- gas-phase dissociation Ge(NMe2)3⁻ → Ge(NMe2)2⁻ + NMe2: ωB97M-V//ωB97X-D3(BJ) (remark: not checked against measurements) dissociation energy at 0 K 2.84 eV
- sublimation Cu2(iPr-amd)2(s) → Cu2(iPr-amd)2(g), molecular crystal, space group C2/c, Z = 4 in the primitive cell: rev-vdW-DF2 (remark: this method missed its lab check on differences between like compounds; probably too high, as the crystal has no thermal expansion or disorder; a very soft mode may overstate the entropy and pressure) sublimation entropy at 298 K and 1 bar 247 J/(mol K)